Calculated properties

Zn4SeS3 (R3m) by r2SCAN meta-GGA → minimum Zn–S interatomic distance 2.33 Å, minimum Zn–Se interatomic distance 2.41 Å
tetragonal CaRu2As2 (I4/mmm, tetragonal) by r2SCAN meta-GGA → minimum Ru–As interatomic distance 2.41 Å, minimum Ca–As interatomic distance 3.26 Å